Simulation summary

Within r²SCAN, the (100) surface plane of Cs$_{2}$VF$_{4}$ (#139) (film thickness 8.5 Å) (remark: not the ground state) is found to have a largest spin moment on one atom of 2.410 μB. Within r2SCAN+rVV10, Ag substituting for Cu in H2CuSe2O6 (P21/c) (1 in 4) (remark: not the ground state) is found to have a largest spin moment on one atom of 0.703 μB. A (0001) surface slab of elemental barium (thickness of about 14 Å, with substitution of the outermost Ba by Eu) was studied in HSE06, where its largest spin moment on one atom equals 6.844 μB. BaAuNiF$_{6}$ (#5) was studied in vdW-DF-cx, where its largest spin moment on one atom equals 1.593 μB. Within HISS, a sheet of UNI (P4/nmm) (1 layer) is found to have a largest spin moment on one atom of 1.636 μB. Within LDA, HfVF6 (Fm-3m) is found to have a largest spin moment on one atom of 2.514 μB. Within HSE06, CsCuF$_{3}$ (#127) is found to have a largest spin moment on one atom of 0.826 μB. Within HSE06, CmSe$_{2}$ (#129) is found to have a largest spin moment on one atom of 6.827 μB. Within mBJ, Ba$_{3}$NiO$_{4}$ (#167) is found to have a largest spin moment on one atom of 1.490 μB. FeTlNa2O4 (P2/m, no. 10) was studied in LDA, where its largest spin moment on one atom equals 3.813 μB. Within PBEsol, CaMnF$_{6}$ (#12) is found to have a largest spin moment on one atom of 2.473 μB. Within HSE06, SmNi2Ge2 (100) (#139) (thickness t = 4.1 Å) (remark: doubtful: the result may have an error that comes from the set-up or the analysis) is found to have a largest spin moment on one atom of 5.799 μB.